Calculated properties

r²SCAN+rVV10 gives the (001) surface of NbMoSi (Pnma, No. 62) (d_slab = 8.0 Å) a density of states within about 0.2 eV of the Fermi energy of 0.713 states/eV per atom.